Simulation summary

Formula  Space group  Case  Method  Mean NN distance [angstrom]  Film thickness (nucleus to nucleus) [angstrom]  Minimum interatomic distance [angstrom]
Nb2AsP  Pc  (010) surface, 14.3 Å film  DFT-PBEsol  2.510  13.48  2.384